Simulation summary

Within r²SCAN, the neutral Nd vacancy in tetragonal NdScSi (space group No. 139) (μ_Nd at the Nd-rich limit) (remark: ends as Sc on Nd's site beside a vacancy of Sc) is found to have a change in total magnetization ΔM (4f moments not counted) of -2.6 μB.